{"compound": "Fe2Y2C3", "space_group": "C2/m, monoclinic", "method": "r²SCAN", "C11 [GPa]": 184, "C12 [GPa]": 70.1, "C13 [GPa]": 85.9, "C22 [GPa]": 221, "C23 [GPa]": 118, "C33 [GPa]": 269}
{"compound": "CoCa2PoO6", "space_group": "P21/c, monoclinic", "method": "r2SCAN+U", "electron effective mass m_e* along the b direction [mₑ]": 0.64, "electron mass 6° off the ab-plane normal [mₑ]": 0.78, "electron mass 6° off the a-axis [mₑ]": 0.88}
{"compound": "GaPbF5", "space_group": "C2/c, monoclinic", "method": "r²SCAN", "theoretical direct band gap with SOC [eV]": 5.06}
{"compound": "Nb4SrSe8", "space_group": "C2/m, monoclinic", "method": "r2SCAN+rVV10", "E_f [eV per atom]": -1.17}
{"compound": "Cu2PbK2Br6", "space_group": "C2/m, monoclinic", "method": "r2SCAN+rVV10", "3p-projected electron count per K site in the occupied bands": 6.0, "K 3p-band center vs. VBM (occupied states) [eV]": -13.65, "6s-projected electron count per Pb site in the occupied bands": 2.0, "Pb 6s-band center vs. VBM (occupied states) [eV]": -7.56, "6p-projected electron count per Pb site in the occupied bands": 1.4, "3d-projected electron count per Cu site in the occupied bands": 9.8}
{"compound": "ZnIr2Ba2", "space_group": "Immm, orthorhombic", "method": "r²SCAN", "distance between nearest iridium atoms [angstrom]": 2.58, "Ir–Zn nearest-neighbor distance [angstrom]": 2.64, "Ba–Ir nearest-neighbor distance [angstrom]": 3.28}
{"compound": "Cu5Pt", "space_group": "Cm, monoclinic", "method": "r²SCAN", "average Bader charge of Pt [e]": -0.59, "average Bader charge of Cu [e]": 0.12}
{"compound": "ZnIrRh3", "space_group": "C2/m, monoclinic", "method": "r²SCAN", "plasma energy ħω_p [eV]": 3.96, "Fermi-surface rms average of v_F [×10⁵ m/s]": 2.95, "λ × ρ_0 [×10⁻¹⁶ Ω m²]": 10.5, "smallest principal plasma frequency [eV]": 2.58, "largest principal plasma frequency [eV]": 5.47, "ρλ product along the best axis [×10⁻¹⁶ Ω m²]": 5.92}
{"compound": "CeCN2Cl", "space_group": "P21/m, monoclinic", "method": "r²SCAN", "E_f [eV per atom]": -1.41}
{"compound": "InTaTiC", "space_group": "P-6m2, hexagonal", "method": "r²SCAN", "theoretical bandgap [eV]": 0.00}
{"compound": "IrZnSr3O6", "space_group": "C2/c, monoclinic", "method": "r²SCAN", "modulus of elasticity in shear [GPa]": 50.5, "tensile modulus [GPa]": 133, "Poisson ratio": 0.31, "density [g/cm3]": 6.83, "bulk modulus B [GPa]": 118, "A^U": 0.58}
{"compound": "PdIr5Mo2", "space_group": "Amm2, orthorhombic", "method": "r²SCAN", "plasma energy ħω_p [eV]": 4.18, "Fermi-surface rms average of v_F [×10⁵ m/s]": 3.78, "λ × ρ_0 [×10⁻¹⁶ Ω m²]": 11.9, "smallest principal plasma frequency [eV]": 3.56, "largest principal plasma frequency [eV]": 4.65, "ρλ product along the best axis [×10⁻¹⁶ Ω m²]": 10.2}
{"compound": "NiMo5V6", "space_group": "Immm, orthorhombic", "method": "r²SCAN", "unscreened free-carrier plasma energy ħω_p [eV]": 4.31, "minimum unscreened ħω_p over polarizations [eV]": 4.07, "lowest bulk plasmon energy [eV]": 11.20, "−ε′/ε″ (633 nm)": 0.26, "solar absorptivity of the opaque material [%]": 32, "visible light transmittance of a 10 nm film [%]": 15}
{"compound": "Ga12PdLa4", "space_group": "Im-3m, cubic", "method": "r²SCAN", "E_f [eV per atom]": -0.63}
{"compound": "ZrTiC", "space_group": "C2/m", "method": "r²SCAN", "modulus of elasticity in shear [GPa]": 67.1, "tensile modulus [GPa]": 171, "Poisson ratio": 0.28, "density [g/cm3]": 5.49, "bulk modulus B [GPa]": 124, "A^U": 1.7}
{"compound": "CaK3Rb3Br8", "space_group": "R-3m, rhombohedral", "method": "r2SCAN+rVV10", "average Bader charge of Rb [e]": 0.84, "average Bader charge of K [e]": 0.84, "average Bader charge of Ca [e]": 1.57, "average Bader charge of Br [e]": -0.83}